First-principles data

With DFT-HSE06, we obtain for the complex formed by H in an interstitial position and B replacing Si in 4H-silicon carbide (4H polytype, charge -1, spin 1/2, on the hexagonal site of Si, about C3v symmetry, nucleus: B with 3 C at 1.66 to 1.67 Å and 1 H at 1.71 Å, part of the defect and with the most spin) (remark: in a test radical the isotropic part was over 25% off the all-electron value) an A(¹¹B) principal value (smallest in magnitude) of 26.8 MHz, a middle ¹¹B hyperfine tensor eigenvalue (ordered by magnitude) of 26.8 MHz, a largest-magnitude principal value of the ¹¹B hyperfine tensor of 99.4 MHz and a core-polarization contribution to the ¹¹B isotropic hyperfine coupling constant of -33.4 MHz.
Calculations on the band of the Si-H stretch of SiH2 bonded to two Si (2 modes per cell) at the reacting site before the step Si2H5* → SiH* + SiH4(g) (at two bonded surface atoms (Si-Si2H5 and Si-H)) on (110)-oriented silicon with hydrogen surface termination outside the reaction site (1.3 nm² supercell) with DFT-PBEsol yield an intensity-weighted mean harmonic frequency of 2119 cm^-1.
Calculations on the surface step SiH(ads) → H(ads) + Si(ads) on NiSi₂(111) with Si termination with r²SCAN+rVV10//rev-vdW-DF2 (remark: the same calculation in rev-vdW-DF2 missed its lab check; no saddle, and the path may rise further) yield an E_max(proposed path) − E(adsorbed reactant) of 0.19 eV.
Calculations on the reaction Se(NH₂)(g) + e⁻ → Se(g) + NH₂⁺(g) + 2e⁻ with ωB97M-V//ωB97X-D3(BJ) (remark: not checked against measurements) yield a thermochemical threshold at 0 K of 13.86 eV.
With ωB97M-V//r²SCAN+rVV10, we obtain for SiH3(NMe2) adsorbed on Ge(100)-(2×1), with one H on each dimer atom (coverage 0.78 per nm², intact) (remark: not checked against measurements) an electronic adsorption energy ΔE_ads, exothermic negative of -0.47 eV.
With ωB97M-V//r²SCAN+rVV10, we obtain for the reaction O-H* + HfCp(NMe2)3 → O-Hf(C5H5)(NMe2)2* + HNMe2 (HfCp(NMe2)3 = (cyclopentadienyl)tris(dimethylamido)hafnium) at a full inhibitor layer of butanoic acid (bound by nPrCOOH + OH* → C4H7O2* + H2O; 5.0 per nm²), less one molecule per cell, on amorphous HfO₂ with 6.7 OH per 100 Å² of surface (1.19 nm² surface unit cell) (remark: not checked against measurements; a surface atom is drawn up, over an unknown barrier; an unconfirmed saddle; one patch of a glass that a learned potential made) an ETS relative to the separated reactants of 0.78 eV, an activation barrier relative to the adsorbed state of 1.94 eV and a change in transition-state energy due to the inhibitor (inhibited − uninhibited, most favorable site on each) of 2.58 eV.
With DFT-r2SCAN, we obtain for rhombohedral (R3m) InGaZnO₄ in which 6.25% of the In is replaced by Sb ([Sb] = 7.7×10²⁰ cm⁻³) (non-SOC calculation, crystal with distinct Ga and Zn layers, ordered array of charge-neutral dopants, undoped lattice constants from r2SCAN) (remark: not checked against measurements) a calculated mean energy of the Sb s level in the gap (above the valence band edge) of 1.51 eV, a calculated bottom of the Sb s level in the gap (above the valence band edge) of 1.44 eV, a calculated top of the Sb s level in the gap (above the valence band edge) of 1.55 eV, a filling of the Sb s level in the gap of 100 % and a share on Sb of the Sb s level in the gap of 30 %.
Calculations on the second transition state in the aqueous oxidation of the Si-H bond of Si(OSiH3)3-H (a cluster model of silicon's native oxide) by ClO⁻ (3 further explicit waters, etchant at 1 mol/L, multistep oxidation; at this point: H-O forms, Si-H breaks and O-Cl breaks) with B3LYP-D4/C-PCM yield a Si(central)–H(leaving) bond length of 1.596 Å and a modulus of the imaginary frequency ωi of 412 cm^-1.
With RPBE on rescaled r²SCAN geometries, we obtain for Cl trapped at a vacancy of Sc in Al3Sc (Pm-3m) (remark: not checked against measurements) a log10 of the vacancy-to-host-atom ratio at which half of the chlorine is trapped at 100 °C of -34.3, a log10 of the vacancy-to-host-atom ratio at which half of the chlorine is trapped at 400 °C of -18.8 and a log10 of the vacancy-to-host-atom ratio at which half of the chlorine is trapped at 800 °C of -11.7.
With DFT (LDA), we obtain for polar orthorhombic ZrO₂ (space group Pca2_1) with 3.12% of the cations replaced by Nb and 1.56% of the anions replaced by N (stress-free, one Zr₃₁NbO₆₃N SQS, monodomain, 1 = long axis, 3 = polarization direction with fluorite as the nonpolar reference) (remark: not checked against measurements) a piezoelectric strain coefficient d33 of -3.2 pm/V, a piezoelectric strain coefficient d31 of -1.1 pm/V, a piezoelectric strain coefficient d32 of -3.0 pm/V, a piezoelectric strain coefficient d15 of -2.4 pm/V, a piezoelectric strain coefficient d24 of 9.4 pm/V and a substrate-clamped piezoelectric response d33,f along c of -4.59 pm/V.
Calculations on atomic Cl adsorbed on α-quartz SiO2(0001) with 9.7 geminal silanols per nm² (adsorbate loading of 0.70 per nm²) with ωB97M-V//r²SCAN+rVV10 (remark: the same calculation in r2SCAN+rVV10 missed its lab check) yield an electronic adsorption energy ΔE_ads, exothermic negative of -0.13 eV and an adsorption energy per half Cl₂ molecule consumed, free Cl₂ as reference of 1.12 eV.
Calculations on the reaction C4H9S* + H2 → BuSH + H* at a full inhibitor layer of butanethiol (bound by BuSH + OH* → C4H9S* + H2O; 3.1 per nm²) on amorphous Ta₂O₅ with 4.7 OH per 100 Å² of surface (1.27 nm² surface unit cell) with r²SCAN+rVV10 (remark: one patch of a glass that a learned potential made; the slab has a lower form) yield a Bader net atomic charge of the reacting Ta at the saddle point of 2.84 e and a Bader net atomic charge of the reacting S at the saddle point of -0.35 e.
With HSE06-D3(BJ)//r²SCAN+rVV10, we obtain for the reaction O-H* + Hf(NMe2)4 → O-Hf(NMe2)3* + HNMe2 (first ligand exchange) on GaN(0001), with OH on three in four of the top Ga atoms and H2O on the rest (surface cell area 1.05 nm²) (remark: not checked against measurements; includes a rearrangement after desorption; other bonds change too; the polar slab has an unscreened field) an energy cost of desorbing the gaseous product from the surface of -0.73 eV.
With HSE06 at r²SCAN's lattice, we obtain for the complex formed by P replacing Si and C replacing Si in beta-silicon nitride (Cs geometry, charge q = +1) a mean C–N distance (defect C to 3 N neighbours) of 1.393 Å and a shortest P–N bond length at the defect of 1.544 Å.
With r²SCAN-D4//ωB97X-D3(BJ), we obtain for the intermediate complex on the reactant side of the transition state for the gas-phase insertion RhCl(PF₃)₂ + SiH₂ → Rh(SiH₂Cl)(PF₃)₂ (total electron spin 0) (remark: not checked against measurements) a ΔH(298 K) relative to separated reactants of -235.2 kJ mol⁻¹.
With a mean-field microkinetic model on RPBE//rev-vdW-DF2 (worse than guessing on published processes), we obtain for thermal ALD of Rh on Rh(111) from Rh(acac)(CO)2, then N2H4 (doses: 10 Pa for 2 s then 100 Pa for 10 s, with 5 s purges, acac: acetylacetonate) (remark: this model missed its lab check; the model has no sink for the precursor's carbon, so any that stays limits growth; no growth of Rh, with solid C favoured; that may be false, as this functional puts deposition too far uphill) a net Rh loading per cycle at T = 200 °C of 0.067 atoms/nm².